{"compound": "PtAsP", "space_group": "No. 198", "system": "temperature: 300", "method": "r²SCAN", "maximum directional lattice thermal conductivity at room temperature from the Boltzmann transport equation with r2SCAN [W/m·K]": 45.22, "isotropic average of the lattice thermal conductivity tensor at room temperature without isotopic disorder (phonon Boltzmann equation, r2SCAN meta-GGA) [W/m·K]": 45.84, "four-phonon contribution to the total scattering rate of heat-carrying phonons at room temperature (BTE, r2SCAN) [%]": 3, "phonon mean-free-path at a normalised accumulated thermal conductivity of 0.5 at room temperature (Peierls–Boltzmann equation, r²SCAN) [nm]": 257.8}
{"compound": "PdAu2", "space_group": "I4/mmm", "system": "wavelength: 633, thickness: 10", "method": "r²SCAN", "median-to-maximum ratio of the plasma frequencies along the three principal axes": 0.99, "633 nm reflectivity [%]": 62, "LSPR quality factor −ε′/ε″ (λ = 633 nm)": 0.52, "color coordinate L*": 81, "a*": 1, "b* value": 4}
{"compound": "1T-TaS2", "method": "r²SCAN", "√⟨v_F²⟩ [10⁵ m/s]": 5.97, "average plasma frequency parallel to the layers calculated with r2SCAN [eV]": 5.75}
{"compound": "Lu2CBr2", "space_group": "No. 166", "method": "HSE06+D3", "average volume per atom [Å^3/atom]": 21}
{"compound": "Ti2O3(OH)2·2H2O", "space_group": "No. 11", "method": "r2SCAN+rVV10", "net magnetization [μB/atom]": 0.0}
{"compound": "Na2TeO4", "space_group": "Pbam", "method": "r²SCAN", "net magnetization [μB/atom]": 0.0}
{"compound": "La4PtZn", "space_group": "Pmn21", "method": "r2SCAN with the coupling to phonons", "γ (r2SCAN) [mJ/(mol K²)]": 30.89}
{"compound": "BaPbF4", "space_group": "No. 123", "method": "r²SCAN", "average volume per atom [Å^3/atom]": 19}